Calculated properties

* V_O with added N near the a-Al2O3/a-InGaZnO4 interface, 0.7 Å into the amorphous InGaZnO4 from interface 2: HISS (remark: one site in one model; not checked against measurements) nitrogen binding energy (positive when bound, relative to the free atom) for a charge-conserving reaction at q = +1 5.03 eV, nitrogen binding energy (positive when bound, relative to the free atom) for a charge-conserving reaction at q = 0 4.84 eV
* V_O with added N near the a-SiO2/a-InGaZnO4 interface (model 2), 3.2 Å into the amorphous InGaZnO4 from interface 1: HISS (remark: one site in one model; a nearby site is lower; a lower state of another sort isn't counted; a lower structure may be missing; not checked against measurements) binding energy of N relative to a free N atom (positive if bound), Fermi level at the VBM of amorphous InGaZnO4 0.50 eV, energy gain on capture of a free N atom (positive if bound), Fermi level at the centre of the a-InGaZnO4 gap 2.48 eV
* V_O with added N near the a-Al2O3/a-InGaZn4O7 interface, 2.2 Å into the amorphous InGaZn4O7 from interface 1: r2SCAN (remark: one site in one model; a lower structure may be missing; not checked against measurements) energy gain on capture of a free N atom (positive if bound), Fermi level at the centre of the a-InGaZn4O7 gap 3.68 eV
* V_O with added N near the a-HfO2/a-InGaZn4O7 interface, 0.6 Å into the amorphous InGaZn4O7 from interface 1: HSE06 (remark: one site in one model; a nearby site is lower; a lower state of another sort isn't counted; includes a wider rearrangement of the stack; a lower structure may be missing; not checked against measurements) energy released on binding a free N atom, with the Fermi level at the conduction-band minimum of amorphous InGaZn4O7 4.65 eV
* V_O with added N near the a-Al2O3/a-InGa3Zn2O8 interface, 0.3 Å into the amorphous InGa3Zn2O8 from interface 1: HISS (remark: one site in one model; not checked against measurements) nitrogen binding energy (positive when bound, relative to the free atom) for a charge-conserving reaction at q = +1 3.49 eV, nitrogen binding energy (positive when bound, relative to the free atom) for a charge-conserving reaction at q = 0 3.51 eV, energy released on binding a free N atom, with the Fermi level at the conduction-band minimum of amorphous InGa3Zn2O8 4.14 eV
* V_O with added N near the a-HfO2/a-InGa3Zn2O8 interface, 2.0 Å into the amorphous HfO2 from interface 1: HISS (remark: one site in one model; includes a wider rearrangement of the stack; not checked against measurements) nitrogen binding energy (positive when bound, relative to the free atom) for a charge-conserving reaction at q = +1 4.30 eV
* V_O with added N near the a-Al2O3/a-In3GaZn2O8 interface, 6.7 Å into the amorphous In3GaZn2O8 from interface 2: r2SCAN (remark: one site in one model; the defect moves or rebonds away from this site; a lower structure may be missing; includes a wider rearrangement of the stack; an unsure charge correction; not checked against measurements) binding energy of N relative to a free N atom (positive if bound), Fermi level at the VBM of amorphous In3GaZn2O8 2.67 eV, energy gain on capture of a free N atom (positive if bound), Fermi level at the centre of the a-In3GaZn2O8 gap 1.49 eV
* an O vacancy with added N near the interface of amorphous HfO2 on amorphous In3GaZn2O8, 0.1 Å into the amorphous HfO2 from interface 1: HISS (remark: one site in one model; not checked against measurements) nitrogen binding energy (positive when bound, relative to the free atom) for a charge-conserving reaction at q = 0 5.01 eV